Computed values

r²SCAN+rVV10 gives the rhombohedral SnPb₄TeS₄ (0001) surface in R3m (remark: about 0.3 eV less on a face of like energy) a χ (semilocal DFT) of 3.98 eV and a semilocal ionization energy of 4.31 eV.

r²SCAN gives orthorhombic InCo₂Y₆ in Immm a net magnetization of 0.0 μ_B/atom.

r²SCAN predicts that the (110) surface of LiPdBi in I4mm has a surface energy γ of 0.4 J/m2.

r²SCAN gives orthorhombic Co₂MnY₂ in Cmce a net magnetization of 1.1 μ_B/atom.

In the lab, TeO2 (P41212) shows a density of 5.75 g/cm³ and a cohesive energy of 3.57 eV per atom (heats of formation). r²SCAN predicts that alpha-TeO2 in P41212 has a D_calc of 5.86 g/cm^3, a decomposition energy ΔEd (compound minus competing phases) of -63 meV/atom and a cohesive energy (E_coh) of 3.71 eV/atom.

r²SCAN gives the orthorhombic Cr₅Si (010) surface in Cmmm a surface energy γ of 1.9 J/m2.

r²SCAN gives K2NiF4-type MgRb₂F₄ in I4/mmm a shear modulus of elasticity of 23 GPa and a modulus of elasticity of 59 GPa.

r²SCANh predicts that triclinic Cd₈Mg₈O₁₅S in P1 has a calculated bandgap of 2.6 eV.

r²SCANh gives high-temperature Ru₂Ge₃ a net magnetization of 0.0 μ_B/atom.

the study of a defect (r²SCAN, against HSE06's band edges) gives an interstitial Ni atom in rhombohedral Al₂CO (aluminum monoxycarbide) in R3̄m a defect formation enthalpy at mid-gap EF under the growth conditions most favourable to the defect of 4.03 eV and a formation energy of the interstitial with the Fermi level at midgap, referenced to the pure element of 3.00 eV.

r²SCAN predicts that tetragonal Ir₅CoSc₂B₂ in P4/mbm has a shear modulus of elasticity of 112 GPa and a modulus of elasticity of 292 GPa.

HSEsol gives spinel zinc indate in Fd3̄m a calculated lowest direct bandgap of 3.01 eV, a D_calc of 6.89 g/cm^3 and a decomposition energy ΔEd (compound minus competing phases) of 32 meV/atom.

HSE06+D3 predicts that tetragonal BeCdTe₂ in I4̄2d has a calculated bandgap of 2.6 eV.

r²SCAN predicts that tetragonal TiScP in P4/nmm has a mean atomic volume of 17 Å^3/atom.

r²SCAN predicts that orthorhombic CuNi₂Y₂ in Immm has a shear modulus of elasticity of 27 GPa and a modulus of elasticity of 74 GPa.

r²SCAN gives an interstitial Cl atom in orthorhombic Sr₂GeO₄ (strontium orthogermanate) in Pna2₁ (remark: with one O atom pushed out of its site) a binding energy of a single interstitial Cl atom of -1.95 eV and a partial atomic volume of a single added Cl atom of 28.4 Å^3.

r²SCAN predicts that orthorhombic Ga₅Pt₃Pr₂ in Ibam has a r²SCAN adsorption energy of H of -0.26 eV, a r²SCAN adsorption energy of S of -2.004 eV and a r2SCAN adsorption energy of H relative to that of S of 1.75 eV.

r²SCAN gives SiSe in Cmc21 a formation enthalpy of -0.3 eV/atom.

vdW-DF-cx gives rhombohedral InBi₂Te₄ in R3̄m a mean atomic volume of 32 Å^3/atom.

r²SCAN+rVV10 gives the tetragonal In₂CuPS₂ (001) surface in I4̄m2 a surface energy γ of 0.4 J/m2.

HSE predicts that orthorhombic InZnAgSe₃ in C222₁ has a calculated bandgap of 1.2 eV.

r²SCAN+rVV10 gives the (101) surface of ZnGaPbSb3 in Imm2 a surface energy γ of 0.6 J/m2.

r²SCAN predicts that Hf2ZrGe2 in P4/mbm has a surface energy of the most stable facet and termination of 1.69 J/m2 and a work function Φ for the most stable facet and termination of 4.00 eV.

r²SCAN predicts that Cs3ScF6 in P4/mnc has a high-frequency dielectric constant ε∞ (r2SCAN) of 2.23.